Relaxed structures from a DFT study of a vacancy of O next to a vacancy of O in HfZrO4 (Pc)

They can include metastable forms and reference structures, such as a clean host or a free molecule. Learned potentials proposed many of the starting structures, and made any amorphous part.

A periodic cell (Hf24O94Zr24, charge +4), relaxed in HSE06:
142
Lattice="-5.2731 -10.1022 5.0861 -5.25 5.0511 -10.1482 5.2808 -5.0511 -10.1641" pbc="T T T"
Zr -0.152 -1.273 -17.732
O -1.377 -4.836 -16.465
O -1.393 0.158 -16.476
O -0.704 -2.217 -15.935
Hf -2.513 -6.12 -15.195
Hf 0.207 -3.894 -15.186
Hf -2.448 -1.191 -15.215
O -3.517 -7.801 -14.296
O -3.81 -0.168 -13.952
O -1.174 0.163 -13.963
O -3.807 -5.177 -13.854
O -1.183 -5.198 -13.928
O -1.871 -2.244 -13.463
O 0.725 -2.893 -13.396
O -4.543 -2.821 -13.427
Zr -2.808 -9.102 -12.678
Zr 2.543 -3.834 -12.666
Zr -0.117 -1.177 -12.681
Zr -2.78 1.196 -12.688
Zr -5.405 -6.11 -12.571
Zr -2.778 -3.797 -12.593
Zr 0.056 -6.188 -12.545
O -4.021 -10.265 -11.416
O -1.423 -9.961 -11.42
O -1.376 -4.869 -11.405
O 3.866 -4.881 -11.382
O -4.038 -0.141 -11.398
O -1.393 0.205 -11.414
O -3.501 -7.746 -11.287
O 1.274 -5.159 -11.347
O -4.041 -5.142 -11.335
O -0.857 -7.337 -11.067
O -6.013 -7.27 -10.915
O -3.346 -2.794 -10.86
O 1.984 -2.82 -10.87
O -5.986 -2.17 -10.89
O -0.703 -2.177 -10.893
O -3.401 2.289 -10.938
Hf 0.159 -8.917 -10.162
Hf -2.468 -6.209 -10.171
Hf -2.435 -11.314 -10.133
Hf -5.11 -8.94 -10.145
Hf 2.816 -6.243 -10.131
Hf -5.065 -3.79 -10.089
Hf 0.207 -3.799 -10.097
Hf -2.423 -1.128 -10.125
Hf -5.085 1.178 -10.135
O -3.81 -10.272 -8.901
O -1.187 -9.932 -8.903
O -3.792 -5.198 -8.857
O 1.468 -5.213 -8.859
O -6.435 -4.894 -8.908
O -1.164 -4.882 -8.896
O 4.085 -4.909 -8.85
O -3.816 -0.181 -8.855
O -6.456 0.161 -8.868
O -1.169 0.192 -8.869
O -4.485 -7.882 -8.464
O -1.887 -7.28 -8.467
O -1.876 -12.292 -8.365
O 0.735 -7.895 -8.41
O -7.148 -7.252 -8.365
O 3.355 -7.27 -8.368
O 0.817 -2.809 -8.357
O -7.17 -2.199 -8.371
O -1.877 -2.198 -8.37
O -4.562 -2.846 -8.298
O -4.548 2.145 -8.335
Zr -7.938 -3.957 -7.753
Zr -0.124 -11.293 -7.654
Zr -2.754 -8.926 -7.613
Zr 2.484 -8.922 -7.616
Zr -5.372 -6.265 -7.601
Zr -0.145 -6.233 -7.619
Zr 2.506 -3.882 -7.598
Zr -2.768 -3.849 -7.587
Zr -5.442 -1.16 -7.577
Zr -0.145 -1.17 -7.589
Zr -2.778 1.181 -7.586
O -6.682 -4.904 -6.368
O 1.277 -10.372 -6.301
O -4.015 -10.277 -6.348
O -1.366 -9.943 -6.336
O -4.048 -5.227 -6.33
O 1.227 -5.243 -6.337
O -9.264 -4.955 -6.304
O -1.419 -4.879 -6.341
O -4.068 -0.208 -6.285
O -1.415 0.181 -6.311
O -0.583 -12.333 -5.866
O -3.37 -7.881 -5.863
O 1.896 -7.932 -5.824
O -5.992 -7.252 -5.794
O -0.746 -7.266 -5.839
O 1.904 -2.858 -5.844
O -3.434 -2.816 -5.796
O -6.331 -2.321 -5.799
O -0.751 -2.22 -5.825
O -3.384 2.183 -5.79
Hf -2.373 -11.273 -5.056
Hf -5.063 -8.935 -5.077
Hf 0.177 -8.884 -5.051
Hf -7.711 -6.231 -5.067
Hf -2.47 -6.22 -5.075
Hf -5.119 -3.873 -5.103
Hf 0.171 -3.883 -5.078
Hf -2.443 -1.18 -5.051
Hf 0.074 -14.027 -5.02
O -3.768 -10.289 -3.807
O -1.175 -9.918 -3.78
O -9.201 -5.29 -3.754
O -3.874 -5.205 -3.809
O -1.218 -4.858 -3.813
O -6.519 -4.826 -3.803
O -3.77 -0.147 -3.753
O -1.148 0.169 -3.769
O -1.577 -12.434 -3.371
O -4.55 -7.915 -3.281
O -7.205 -7.213 -3.26
O -1.931 -7.221 -3.287
O -4.698 -2.821 -3.328
O 0.706 -2.846 -3.303
O -1.933 -2.175 -3.247
Zr -2.795 -8.887 -2.529
Zr -5.419 -6.249 -2.53
Zr -0.167 -6.2 -2.532
Zr -2.818 -3.866 -2.547
Zr -0.146 -1.196 -2.501
O -1.4 -9.945 -1.279
O -4.072 -5.205 -1.252
O -1.453 -4.827 -1.257
O -4.05 -10.276 -1.246
O -3.469 -2.75 -0.83
O -3.351 -7.91 -0.717
O -5.983 -7.263 -0.722
O -0.73 -2.176 -0.706
Hf -2.469 -11.326 -0.005
Hf -5.085 -8.929 0.028
Hf -2.469 -6.218 -0.001
O -3.809 -10.318 1.275
O -3.841 -5.213 1.277
O -4.477 -7.921 1.849

A periodic cell (Hf24O94Zr24, charge +2), relaxed in HSE06:
142
Lattice="-5.2731 -10.1022 5.0861 -5.25 5.0511 -10.1482 5.2808 -5.0511 -10.1641" pbc="T T T"
Zr -0.12 -1.239 -17.723
O -1.408 0.163 -16.48
O -1.378 -4.873 -16.437
O -0.707 -2.207 -15.946
Hf 0.216 -3.878 -15.214
Hf -2.448 -1.18 -15.219
Hf -2.419 -6.151 -15.004
O -4.065 -7.648 -14.002
O -3.805 -0.148 -13.959
O -1.17 0.172 -13.966
O -3.772 -5.084 -13.871
O -1.15 -4.955 -13.939
O 0.726 -2.862 -13.427
O -4.542 -2.801 -13.436
O -1.895 -2.181 -13.438
Zr -2.713 -8.884 -12.726
Zr -5.329 -6.206 -12.699
Zr 2.503 -3.85 -12.679
Zr -0.123 -1.173 -12.686
Zr -2.772 1.206 -12.698
Zr -0.102 -6.268 -12.623
Zr -2.755 -3.782 -12.597
O -4.037 -10.257 -11.418
O -1.394 -9.917 -11.436
O -4.043 -5.188 -11.38
O 1.219 -5.206 -11.376
O 3.81 -4.909 -11.39
O -1.398 -4.844 -11.382
O -4.03 -0.138 -11.403
O -1.4 0.214 -11.409
O -3.413 -7.826 -11.071
O -5.981 -7.293 -10.993
O -3.402 2.313 -10.959
O -0.735 -7.274 -10.884
O -3.361 -2.805 -10.853
O 1.935 -2.829 -10.897
O -5.987 -2.188 -10.901
O -0.721 -2.187 -10.901
Hf -2.44 -11.273 -10.167
Hf -5.087 -8.942 -10.157
Hf -2.453 -6.217 -10.175
Hf 0.19 -8.939 -10.143
Hf 2.78 -6.27 -10.135
Hf 0.188 -3.853 -10.139
Hf -5.072 -3.838 -10.135
Hf -2.426 -1.136 -10.132
Hf -5.083 1.181 -10.136
O -3.804 -10.269 -8.896
O -1.188 -9.931 -8.903
O -3.808 -5.208 -8.876
O 1.448 -5.23 -8.865
O -6.44 -4.901 -8.921
O -1.177 -4.869 -8.874
O -3.809 -0.162 -8.872
O -6.44 0.148 -8.858
O -1.161 0.178 -8.873
O 4.062 -4.934 -8.841
O -1.894 -12.305 -8.401
O -4.519 -7.9 -8.412
O 0.725 -7.927 -8.356
O -7.145 -7.256 -8.407
O 3.355 -7.291 -8.356
O -1.918 -7.25 -8.393
O 0.781 -2.829 -8.369
O -7.177 -2.213 -8.385
O -1.904 -2.187 -8.358
O -4.53 2.184 -8.362
O -4.575 -2.858 -8.323
Zr -7.961 -3.962 -7.774
Zr -0.135 -11.298 -7.645
Zr -2.763 -8.92 -7.613
Zr 2.497 -8.948 -7.582
Zr -5.385 -6.266 -7.597
Zr -0.161 -6.248 -7.616
Zr -2.787 -3.856 -7.601
Zr 2.48 -3.885 -7.605
Zr -5.455 -1.187 -7.571
Zr -0.143 -1.189 -7.599
Zr -2.774 1.182 -7.596
O -6.719 -4.906 -6.372
O 1.253 -10.409 -6.273
O -4.03 -10.273 -6.34
O -1.385 -9.937 -6.345
O -4.069 -5.212 -6.331
O 1.21 -5.24 -6.335
O -9.304 -4.889 -6.318
O -1.435 -4.872 -6.329
O -4.06 -0.197 -6.316
O -1.415 0.184 -6.315
O -0.673 -12.363 -5.922
O 1.898 -2.853 -5.853
O -3.37 -7.884 -5.842
O 1.911 -7.929 -5.816
O -0.735 -7.261 -5.821
O -5.995 -7.247 -5.799
O -3.446 -2.802 -5.806
O -6.32 -2.329 -5.83
O -0.75 -2.218 -5.828
O -3.37 2.21 -5.829
Hf -2.407 -11.284 -5.083
Hf -5.069 -8.922 -5.069
Hf 0.201 -8.907 -5.071
Hf -2.465 -6.229 -5.073
Hf -5.122 -3.859 -5.077
Hf 0.165 -3.878 -5.075
Hf -2.448 -1.173 -5.052
Hf 0.002 -14.019 -4.996
Hf -7.731 -6.212 -5.044
O -3.762 -10.286 -3.809
O -1.135 -9.968 -3.812
O -9.14 -5.192 -3.781
O -3.855 -5.223 -3.811
O -1.208 -4.868 -3.805
O -6.49 -4.841 -3.813
O -3.793 -0.156 -3.786
O -1.153 0.166 -3.776
O -1.688 -12.433 -3.4
O -4.55 -7.921 -3.271
O -7.192 -7.226 -3.283
O -1.928 -7.236 -3.286
O -4.594 -2.859 -3.297
O 0.702 -2.844 -3.299
O -1.913 -2.184 -3.259
Zr -2.776 -8.908 -2.525
Zr -5.417 -6.242 -2.533
Zr -0.155 -6.21 -2.53
Zr -2.796 -3.877 -2.543
Zr -0.154 -1.189 -2.498
O -4.052 -10.282 -1.258
O -1.389 -9.958 -1.305
O -4.044 -5.245 -1.256
O -1.426 -4.838 -1.246
O -3.393 -2.842 -0.77
O -3.343 -7.93 -0.714
O -5.982 -7.253 -0.738
O -0.719 -2.169 -0.707
Hf -2.439 -11.319 -0.049
Hf -5.094 -8.924 0.016
Hf -2.462 -6.228 -0.004
O -3.807 -10.333 1.251
O -3.826 -5.228 1.285
O -4.488 -7.923 1.821

A periodic cell (Hf24O94Zr24, charge +3, net moment 1 μB), relaxed in HSE06:
142
Lattice="-5.2731 -10.1022 5.0861 -5.25 5.0511 -10.1482 5.2808 -5.0511 -10.1641" pbc="T T T"
Zr -0.13 -1.174 -17.769
O -1.409 -4.87 -16.498
O -1.422 0.191 -16.478
O -0.713 -2.188 -15.975
Hf -2.432 -6.244 -15.233
Hf 0.148 -3.847 -15.207
Hf -2.422 -1.209 -15.222
O -3.82 -5.257 -13.973
O -1.198 -4.881 -13.939
O -3.842 -0.21 -13.916
O -1.2 0.169 -13.942
O -4.548 -7.917 -13.421
O -1.887 -7.264 -13.439
O -4.535 -2.923 -13.439
O 0.716 -2.849 -13.42
O -1.915 -2.208 -13.43
Zr -2.775 -8.906 -12.658
Zr -5.423 -6.238 -12.689
Zr -2.78 -3.898 -12.684
Zr -0.153 -1.189 -12.67
Zr -0.178 -6.221 -12.642
Zr 2.483 -3.818 -12.635
Zr -2.725 1.21 -12.62
O -4.054 -10.292 -11.404
O -1.422 -9.96 -11.401
O -4.053 -5.249 -11.406
O 1.208 -5.225 -11.37
O -1.427 -4.87 -11.357
O 3.86 -4.899 -11.417
O -4.014 -0.169 -11.356
O -1.398 0.166 -11.379
O -3.383 -7.901 -10.876
O -6.088 -7.298 -10.913
O -0.756 -7.28 -10.899
O -3.379 -2.825 -10.917
O 1.904 -2.846 -10.867
O -0.717 -2.192 -10.85
O -3.344 2.226 -10.856
O -6.004 -2.226 -10.842
Hf -2.475 -11.292 -10.143
Hf -5.103 -8.933 -10.138
Hf 0.157 -8.936 -10.142
Hf -2.461 -6.25 -10.112
Hf 2.808 -6.196 -10.122
Hf -5.073 -3.9 -10.135
Hf 0.165 -3.871 -10.112
Hf -2.452 -1.195 -10.117
Hf -5.063 1.195 -10.142
O -3.836 -10.286 -8.889
O -1.194 -9.942 -8.889
O -3.829 -5.226 -8.876
O -6.474 -4.881 -8.887
O 4.084 -4.873 -8.887
O -6.447 0.171 -8.925
O -1.171 0.24 -8.876
O 1.46 -5.199 -8.838
O -1.179 -4.885 -8.789
O -3.8 -0.174 -8.833
O -1.913 -12.295 -8.359
O -4.553 -7.911 -8.36
O 0.723 -7.895 -8.374
O 3.372 -7.253 -8.387
O -7.186 -7.243 -8.377
O -4.517 -2.86 -8.37
O -4.526 2.193 -8.35
O -1.904 -7.237 -8.324
O 0.715 -2.841 -8.349
O -7.191 -2.178 -8.343
O -1.845 -2.188 -8.313
Zr -0.061 -1.083 -7.766
Zr -0.139 -11.294 -7.612
Zr -2.784 -8.935 -7.631
Zr 2.493 -8.929 -7.625
Zr -0.115 -6.263 -7.571
Zr -5.416 -6.228 -7.61
Zr -8.039 -3.86 -7.592
Zr -2.78 -3.855 -7.601
Zr 2.467 -3.842 -7.588
Zr -5.417 -1.192 -7.608
Zr -2.787 1.189 -7.573
O 1.226 -10.294 -6.355
O -4.035 -10.277 -6.342
O -1.397 -9.915 -6.348
O -9.313 -5.243 -6.327
O -4.018 -5.23 -6.329
O 1.253 -5.236 -6.282
O -6.661 -4.859 -6.326
O -1.391 -0.167 -6.305
O -4.099 -0.15 -6.295
O -1.366 -4.707 -6.09
O -3.324 -2.786 -5.897
O -0.735 -12.311 -5.819
O -3.347 -7.902 -5.837
O 1.902 -7.906 -5.837
O -6.001 -7.257 -5.849
O -0.717 -7.223 -5.8
O -8.623 -2.858 -5.807
O 1.592 -2.739 -5.81
O -5.97 -2.205 -5.81
O -3.356 2.162 -5.785
Hf 0.189 -13.97 -5.066
Hf -2.437 -11.269 -5.085
Hf -5.079 -8.895 -5.11
Hf 0.189 -8.948 -5.093
Hf -2.468 -6.278 -5.071
Hf -5.037 -3.858 -5.064
Hf -7.692 -6.209 -5.044
Hf -2.65 -1.129 -4.981
Hf 0.258 -4.006 -4.905
O -3.825 -10.238 -3.827
O -1.207 -9.911 -3.813
O -9.061 -5.207 -3.791
O -3.633 -5.09 -3.81
O -6.358 -4.895 -3.791
O -1.246 0.114 -3.783
O -1.67 -2.482 -3.698
O -3.862 -0.133 -3.734
O -1.952 -12.276 -3.274
O -4.496 -7.846 -3.349
O -7.184 -7.244 -3.264
O -1.886 -7.155 -3.264
O -4.453 -2.73 -3.342
O 0.753 -2.916 -3.201
Zr -2.768 -8.867 -2.525
Zr -5.423 -6.268 -2.492
Zr -2.792 -3.768 -2.456
Zr -0.131 -1.187 -2.521
Zr -0.067 -6.346 -2.43
O -1.41 -4.905 -1.38
O -4.069 -10.245 -1.29
O -1.432 -9.916 -1.261
O -4.07 -5.2 -1.264
O -6.054 -7.363 -0.786
O -3.409 -2.805 -0.75
O -0.815 -2.266 -0.845
O -3.397 -7.882 -0.746
Hf -2.47 -11.264 0.001
Hf -5.106 -8.956 0.043
Hf -2.467 -6.22 -0.012
O -3.859 -10.303 1.269
O -3.839 -5.222 1.261
O -4.575 -7.937 1.792

A periodic cell (Hf24O94Zr24, charge +1, net moment 1 μB), relaxed in HSE06:
142
Lattice="-5.2731 -10.1022 5.0861 -5.25 5.0511 -10.1482 5.2808 -5.0511 -10.1641" pbc="T T T"
Zr -0.13 -1.18 -17.772
O -1.402 -4.869 -16.497
O -1.404 0.183 -16.489
O -0.703 -2.19 -15.963
Hf -2.435 -6.235 -15.227
Hf 0.17 -3.86 -15.219
Hf -2.427 -1.194 -15.229
O -3.815 -5.245 -13.963
O -1.187 -4.877 -13.95
O -3.831 -0.184 -13.952
O -1.19 0.174 -13.96
O -4.55 -7.923 -13.419
O -1.911 -7.244 -13.426
O -4.538 -2.893 -13.434
O 0.716 -2.862 -13.422
O -1.915 -2.189 -13.423
Zr -2.775 -8.914 -12.674
Zr -5.413 -6.239 -12.68
Zr -0.162 -6.237 -12.662
Zr -2.785 -3.874 -12.68
Zr 2.487 -3.84 -12.661
Zr -0.146 -1.182 -12.68
Zr -2.762 1.195 -12.666
O -4.041 -10.289 -11.407
O -1.408 -9.937 -11.411
O -4.049 -5.236 -11.408
O 1.219 -5.231 -11.399
O -1.416 -4.869 -11.384
O 3.857 -4.887 -11.428
O -4.021 -0.175 -11.398
O -1.398 0.183 -11.412
O -3.357 -7.904 -10.876
O -6.014 -7.268 -10.884
O -0.727 -7.259 -10.879
O -3.346 -2.852 -10.875
O 1.914 -2.855 -10.873
O -5.992 -2.206 -10.851
O -0.71 -2.188 -10.863
O -3.34 2.208 -10.878
Hf 0.183 -8.935 -10.152
Hf -5.07 1.18 -10.154
Hf -2.456 -11.283 -10.145
Hf -5.085 -8.929 -10.139
Hf -2.457 -6.233 -10.128
Hf 2.817 -6.221 -10.14
Hf -5.08 -3.871 -10.14
Hf 0.176 -3.875 -10.132
Hf -2.451 -1.174 -10.147
O -3.825 -10.279 -8.881
O -1.187 -9.932 -8.888
O -3.821 -5.223 -8.875
O 1.45 -5.219 -8.867
O -6.461 -4.874 -8.88
O 4.084 -4.879 -8.895
O -3.815 -0.176 -8.864
O -6.453 0.176 -8.905
O -1.188 0.213 -8.895
O -1.187 -4.875 -8.832
O 0.716 -7.912 -8.361
O 3.354 -7.24 -8.358
O -4.543 2.186 -8.35
O -1.92 -12.285 -8.348
O -4.555 -7.914 -8.342
O -7.191 -7.234 -8.345
O -1.918 -7.229 -8.332
O -4.536 -2.865 -8.337
O 0.705 -2.867 -8.341
O -7.19 -2.178 -8.334
O -1.892 -2.168 -8.326
Zr -0.116 -1.135 -7.698
Zr -0.142 -11.289 -7.613
Zr -2.781 -8.919 -7.604
Zr 2.488 -8.927 -7.623
Zr -0.132 -6.258 -7.598
Zr -5.407 -6.222 -7.603
Zr -8.045 -3.867 -7.598
Zr 2.471 -3.853 -7.594
Zr -2.772 -3.849 -7.598
Zr -5.42 -1.185 -7.609
Zr -2.784 1.187 -7.596
O -4.037 -10.284 -6.335
O 1.226 -10.292 -6.346
O -1.402 -9.926 -6.342
O 1.234 -5.256 -6.315
O -9.309 -5.237 -6.328
O -4.024 -5.217 -6.332
O -6.667 -4.861 -6.328
O -4.075 -0.163 -6.317
O -1.414 0.031 -6.339
O -1.377 -4.775 -6.203
O -0.726 -12.309 -5.811
O -3.336 -7.913 -5.796
O 1.917 -7.915 -5.818
O -5.98 -7.238 -5.809
O -0.715 -7.249 -5.819
O -8.615 -2.859 -5.795
O -3.303 -2.819 -5.823
O 1.809 -2.837 -5.799
O -5.968 -2.195 -5.797
O -3.349 2.177 -5.789
Hf 0.185 -13.978 -5.072
Hf -2.443 -11.276 -5.075
Hf -5.075 -8.904 -5.087
Hf 0.19 -8.935 -5.079
Hf -7.707 -6.22 -5.06
Hf -5.064 -3.866 -5.063
Hf -2.427 -6.232 -5.046
Hf 0.188 -3.986 -4.999
Hf -2.551 -1.125 -5.028
O -3.828 -10.272 -3.809
O -1.2 -9.922 -3.809
O -9.078 -5.221 -3.794
O -3.749 -5.178 -3.806
O -6.418 -4.882 -3.8
O -3.841 -0.163 -3.774
O -1.219 0.164 -3.805
O -1.846 -2.285 -3.425
O -1.94 -12.284 -3.268
O -4.543 -7.902 -3.285
O -7.194 -7.235 -3.261
O -1.921 -7.206 -3.255
O 0.691 -2.899 -3.258
O -4.54 -2.824 -3.286
Zr -2.779 -8.905 -2.524
Zr -5.422 -6.251 -2.514
Zr -0.135 -6.247 -2.546
Zr -2.791 -3.845 -2.508
Zr -0.152 -1.19 -2.537
O -4.073 -10.292 -1.261
O -1.432 -9.928 -1.26
O -4.059 -5.238 -1.255
O -1.41 -4.883 -1.324
O -0.75 -2.216 -0.762
O -3.374 -7.913 -0.726
O -6.02 -7.298 -0.747
O -3.367 -2.847 -0.72
Hf -2.469 -11.287 0.007
Hf -5.096 -8.941 0.023
Hf -2.452 -6.234 -0.01
O -3.847 -10.294 1.274
O -3.836 -5.23 1.269
O -4.573 -7.931 1.804

A periodic cell (Hf24O94Zr24), relaxed in HSE06:
142
Lattice="-5.2731 -10.1022 5.0861 -5.25 5.0511 -10.1482 5.2808 -5.0511 -10.1641" pbc="T T T"
Zr -0.128 -1.201 -17.766
O -1.391 -4.868 -16.501
O -1.396 0.181 -16.487
O -0.706 -2.195 -15.957
Hf -2.432 -6.225 -15.231
Hf 0.202 -3.877 -15.246
Hf -2.435 -1.171 -15.213
O -3.808 -5.227 -13.957
O -1.174 -4.876 -13.971
O -1.165 0.169 -13.961
O -3.807 -0.145 -13.9
O -4.547 -7.917 -13.416
O -1.905 -7.239 -13.433
O 0.723 -2.87 -13.44
O -4.536 -2.843 -13.434
O -1.906 -2.189 -13.431
Zr -2.776 -8.914 -12.679
Zr -5.41 -6.237 -12.666
Zr -0.144 -6.233 -12.691
Zr -2.781 -3.861 -12.692
Zr 2.493 -3.864 -12.698
Zr -0.146 -1.195 -12.688
Zr -2.771 1.203 -12.632
O -4.034 -10.286 -11.407
O -1.401 -9.918 -11.415
O -4.038 -5.22 -11.408
O 1.233 -5.236 -11.422
O -1.407 -4.869 -11.417
O 3.863 -4.862 -11.427
O -1.473 0.123 -11.404
O -3.349 -7.901 -10.88
O -5.987 -7.243 -10.854
O -0.711 -7.246 -10.885
O 1.926 -2.856 -10.887
O -3.364 -2.823 -10.908
O -5.946 -2.16 -10.851
O -0.697 -2.22 -10.877
O -3.332 2.165 -10.834
Hf 0.189 -8.924 -10.151
Hf 2.827 -6.224 -10.157
Hf -5.094 1.176 -10.225
Hf -2.446 -11.28 -10.149
Hf -5.081 -8.931 -10.141
Hf -2.446 -6.226 -10.148
Hf -5.089 -3.866 -10.144
Hf 0.198 -3.887 -10.146
Hf -2.417 -1.22 -10.114
O -3.836 -0.178 -8.976
O -3.814 -10.276 -8.876
O -1.187 -9.922 -8.884
O -3.827 -5.227 -8.883
O 1.449 -5.231 -8.879
O -6.465 -4.865 -8.874
O -1.188 -4.877 -8.882
O 4.082 -4.876 -8.893
O -6.464 0.183 -8.889
O -1.179 0.17 -8.878
O 0.712 -7.916 -8.354
O 3.346 -7.231 -8.36
O -1.919 -12.285 -8.348
O -4.572 -7.916 -8.339
O -7.251 -7.199 -8.314
O -1.927 -7.235 -8.346
O -4.546 -2.866 -8.345
O 0.718 -2.869 -8.346
O -7.191 -2.184 -8.336
O -1.914 -2.189 -8.31
O -4.548 2.18 -8.337
Zr -0.151 -11.283 -7.606
Zr -2.788 -8.915 -7.6
Zr 2.487 -8.914 -7.619
Zr -5.426 -6.23 -7.604
Zr -0.152 -6.239 -7.599
Zr -8.052 -3.866 -7.591
Zr -2.789 -3.882 -7.595
Zr 2.486 -3.873 -7.606
Zr -5.423 -1.177 -7.631
Zr -0.132 -1.181 -7.598
Zr -2.8 1.184 -7.642
O -4.038 -0.185 -6.373
O -4.072 -10.276 -6.325
O 1.222 -10.281 -6.339
O -1.424 -9.927 -6.335
O -9.303 -5.244 -6.316
O -4.057 -5.235 -6.332
O 1.22 -5.243 -6.313
O -6.677 -4.871 -6.323
O -1.419 -4.876 -6.332
O -1.412 0.188 -6.343
O -0.716 -12.296 -5.796
O -3.355 -7.907 -5.789
O 1.918 -7.904 -5.808
O -6.001 -7.271 -5.815
O -0.725 -7.254 -5.806
O -8.614 -2.858 -5.789
O -3.342 -2.862 -5.792
O 1.912 -2.874 -5.789
O -5.98 -2.191 -5.807
O -0.694 -2.184 -5.784
O -3.346 2.191 -5.809
Hf 0.18 -13.977 -5.07
Hf -2.453 -11.283 -5.061
Hf -5.086 -8.92 -5.05
Hf 0.187 -8.918 -5.064
Hf -7.717 -6.225 -5.053
Hf -2.448 -6.236 -5.055
Hf -5.085 -3.865 -5.066
Hf 0.181 -3.866 -5.058
Hf -2.442 -1.173 -5.084
O -3.82 -10.275 -3.794
O -1.188 -9.927 -3.801
O -9.087 -5.225 -3.79
O -3.824 -5.222 -3.802
O -6.454 -4.877 -3.8
O -1.188 -4.871 -3.81
O -3.821 -0.183 -3.818
O -1.201 0.179 -3.809
O -1.93 -12.288 -3.258
O -4.559 -7.915 -3.266
O -7.182 -7.235 -3.26
O -4.544 -2.859 -3.266
O -1.869 -2.207 -3.294
O -1.93 -7.22 -3.249
Zr -2.774 -8.906 -2.523
Zr -5.417 -6.231 -2.519
Zr -0.116 -6.172 -2.522
Zr -2.782 -3.864 -2.533
Zr -0.149 -1.179 -2.545
O -1.419 -9.912 -1.25
O -4.043 -5.229 -1.255
O -1.41 -4.87 -1.261
O -4.05 -10.282 -1.243
O -3.353 -7.91 -0.711
O -5.984 -7.236 -0.711
O -3.35 -2.853 -0.727
O -0.724 -2.173 -0.747
Hf -2.485 -11.289 0.024
Hf -5.1 -8.919 0.012
Hf -2.456 -6.225 0.009
O -3.863 -10.295 1.291
O -3.84 -5.229 1.276
O -4.571 -7.923 1.819

A periodic cell (Hf24O94Zr24, charge +1, net moment 1 μB), relaxed in HSE06:
142
Lattice="-5.2731 -10.1022 5.0861 -5.25 5.0511 -10.1482 5.2808 -5.0511 -10.1641" pbc="T T T"
Zr -0.121 -1.195 -17.758
O -1.384 -4.866 -16.509
O -1.392 0.182 -16.493
O -0.708 -2.188 -15.94
Hf -2.427 -6.236 -15.236
Hf 0.201 -3.881 -15.237
Hf -2.442 -1.182 -15.23
O -3.813 -5.24 -13.963
O -1.188 -4.861 -13.957
O -1.216 0.179 -13.966
O -4.515 -2.878 -13.469
O -4.546 -7.92 -13.416
O -1.914 -7.231 -13.429
O 0.71 -2.876 -13.429
O -1.951 -2.158 -13.406
Zr -2.769 -8.908 -12.675
Zr -5.397 -6.23 -12.683
Zr -0.159 -6.214 -12.669
Zr -2.764 -3.883 -12.683
Zr 2.485 -3.868 -12.679
Zr -0.151 -1.193 -12.692
Zr -2.746 1.185 -12.712
O -4.004 -0.172 -11.483
O -4.042 -10.279 -11.41
O -1.422 -9.924 -11.402
O -4.028 -5.232 -11.405
O 1.225 -5.236 -11.392
O -1.407 -4.863 -11.376
O 3.866 -4.883 -11.425
O -1.386 0.174 -11.412
O -3.351 -7.904 -10.869
O -5.982 -7.241 -10.884
O -0.729 -7.249 -10.878
O 1.921 -2.867 -10.869
O -3.372 -2.831 -10.912
O -0.708 -2.209 -10.879
O -3.351 2.208 -10.873
O -5.979 -2.193 -10.808
Hf -2.464 -11.289 -10.151
Hf -2.431 -1.185 -10.159
Hf -5.059 1.18 -10.188
Hf -5.087 -8.923 -10.147
Hf 0.145 -8.928 -10.124
Hf -2.447 -6.237 -10.12
Hf 2.826 -6.202 -10.126
Hf -5.061 -3.885 -10.121
Hf 0.187 -3.875 -10.116
O -3.843 -10.291 -8.887
O -1.208 -9.937 -8.876
O -3.811 -5.219 -8.864
O -6.452 -4.866 -8.873
O 4.095 -4.881 -8.892
O -3.828 -0.183 -8.919
O -6.461 0.186 -8.931
O -1.189 0.181 -8.885
O 1.458 -5.223 -8.844
O -1.175 -4.881 -8.808
O -1.927 -12.301 -8.354
O -7.183 -7.215 -8.354
O -1.914 -2.192 -8.359
O -4.558 2.181 -8.369
O -4.555 -7.923 -8.347
O 0.7 -7.919 -8.335
O -1.917 -7.241 -8.33
O 3.348 -7.231 -8.345
O -4.536 -2.874 -8.327
O 0.724 -2.863 -8.332
O -7.199 -2.169 -8.333
Zr -0.151 -11.305 -7.61
Zr -2.788 -8.939 -7.617
Zr 2.487 -8.922 -7.625
Zr -0.14 -6.262 -7.557
Zr -5.415 -6.239 -7.593
Zr -8.041 -3.866 -7.592
Zr -2.769 -3.86 -7.565
Zr 2.508 -3.854 -7.607
Zr -5.419 -1.185 -7.625
Zr -0.148 -1.177 -7.612
Zr -2.791 1.18 -7.625
O -4.04 -0.182 -6.351
O -4.041 -10.299 -6.339
O 1.233 -10.303 -6.35
O -1.41 -9.938 -6.341
O -9.31 -5.239 -6.327
O -4.04 -5.245 -6.316
O 1.242 -5.248 -6.255
O -6.67 -4.867 -6.32
O -1.408 0.2 -6.341
O -1.401 -4.844 -6.168
O -0.72 -12.307 -5.805
O -3.357 -7.929 -5.818
O 1.909 -7.913 -5.826
O -5.983 -7.257 -5.807
O -0.742 -7.287 -5.822
O -8.613 -2.861 -5.791
O -3.356 -2.836 -5.812
O 1.912 -2.842 -5.809
O -5.978 -2.196 -5.802
O -0.711 -2.169 -5.822
O -3.368 2.198 -5.821
Hf 0.194 -13.977 -5.071
Hf -2.454 -11.282 -5.071
Hf 0.191 -8.954 -5.099
Hf -5.095 -8.941 -5.079
Hf -2.475 -6.295 -5.071
Hf -7.703 -6.234 -5.056
Hf -5.061 -3.862 -5.056
Hf 0.239 -3.83 -5.082
Hf -2.446 -1.167 -5.085
O -3.828 -10.266 -3.806
O -1.198 -9.91 -3.807
O -9.066 -5.219 -3.793
O -3.675 -5.136 -3.796
O -6.399 -4.895 -3.787
O -3.822 -0.181 -3.798
O -1.193 0.15 -3.802
O -1.922 -12.281 -3.27
O -4.522 -7.874 -3.312
O -7.183 -7.24 -3.254
O -1.898 -7.172 -3.26
O 0.708 -2.916 -3.274
O -1.878 -2.268 -3.344
O -4.579 -2.832 -3.248
Zr -2.788 -8.909 -2.535
Zr -5.417 -6.251 -2.495
Zr -0.101 -6.336 -2.474
Zr -0.146 -1.193 -2.532
Zr -2.85 -3.773 -2.431
O -1.414 -4.89 -1.378
O -4.036 -10.263 -1.267
O -1.406 -9.896 -1.26
O -4.081 -5.208 -1.237
O -0.767 -2.222 -0.761
O -3.374 -7.884 -0.748
O -5.998 -7.248 -0.716
O -3.393 -2.834 -0.672
Hf -2.441 -11.253 0.006
Hf -5.095 -8.931 0.016
Hf -2.468 -6.215 -0.007
O -3.836 -10.287 1.271
O -3.848 -5.228 1.273
O -4.57 -7.931 1.81
